With PBEsol, we obtain for a single Ru adatom on the Cu_0.75W_0.25 top layer of Cu(100) (remark: a lower site may have been missed; the adatom is metastable, as it's lower once it enters or rearranges the surface; the adatom is partly embedded, or the surface buckles under it; probably depends on the cell's size; the added element's arrangement is assumed) a ΔE for adatom–surface atom exchange of 0.329 eV.

Calculations on a single Ta adatom on Pt(111) under 3% of biaxial tension with PBEsol yield a ΔE for adatom–surface atom exchange of -1.666 eV.